- orthorhombic VKOF3 (#62): r2SCAN+U mean Bader effective charge Q_B of K 0.91 e, mean Bader effective charge Q_B of V 2.23 e, mean Bader effective charge Q_B of O -0.87 e, mean Bader effective charge Q_B of F -0.76 e
- triclinic C10H8Cl2Cu2N2 (#2): r2SCAN+rVV10 mean Bader effective charge Q_B of N -1.31 e, mean Bader effective charge Q_B of H 0.09 e, mean Bader effective charge Q_B of Cu 0.58 e, mean Bader effective charge Q_B of C 0.20 e, mean Bader effective charge Q_B of Cl -0.61 e
- orthorhombic In6Y5Ca (#71): DFT-r2SCAN mean Bader effective charge Q_B of Ca 1.29 e, mean Bader effective charge Q_B of Y 1.42 e, mean Bader effective charge Q_B of In -1.40 e
- triclinic AgI2 (#2): r2SCAN+rVV10 mean Bader effective charge Q_B of Ag 0.34 e, mean Bader effective charge Q_B of I -0.17 e
- tetragonal GaNbMn2 (#123): DFT-r2SCAN mean Bader effective charge Q_B of Mn 0.00 e, mean Bader effective charge Q_B of Nb 0.53 e, mean Bader effective charge Q_B of Ga -0.53 e
- rhombohedral InPtPdLa (#160): DFT-r2SCAN mean Bader effective charge Q_B of La 1.60 e, mean Bader effective charge Q_B of Pd -0.79 e, mean Bader effective charge Q_B of Pt -1.28 e, mean Bader effective charge Q_B of In 0.46 e
- trigonal MgBiTeO6 (#163): DFT-r2SCAN mean Bader effective charge Q_B of Bi 2.32 e, mean Bader effective charge Q_B of Mg 1.76 e, mean Bader effective charge Q_B of Te 3.43 e, mean Bader effective charge Q_B of O -1.25 e
- orthorhombic GaCa3Si3 (#44): DFT-r2SCAN mean Bader effective charge Q_B of Ca 1.35 e, mean Bader effective charge Q_B of Ga -0.61 e, mean Bader effective charge Q_B of Si -1.15 e
- trigonal IrAlBiO6 (#163): DFT-r2SCAN mean Bader effective charge Q_B of Bi 2.14 e, mean Bader effective charge Q_B of Al 2.59 e, mean Bader effective charge Q_B of Ir 2.25 e, mean Bader effective charge Q_B of O -1.16 e
- cubic cesium perchlorate: DFT-r2SCAN mean Bader effective charge Q_B of Cs 0.94 e, mean Bader effective charge Q_B of Cl 3.28 e, mean Bader effective charge Q_B of O -1.05 e
- monoclinic Au2P2Se6 (#12): r2SCAN+rVV10 mean Bader effective charge Q_B of Au 0.15 e, mean Bader effective charge Q_B of P 0.41 e, mean Bader effective charge Q_B of Se -0.19 e
- hexagonal CuLaGe (#194): DFT-r2SCAN mean Bader effective charge Q_B of La 1.56 e, mean Bader effective charge Q_B of Cu -0.39 e, mean Bader effective charge Q_B of Ge -1.17 e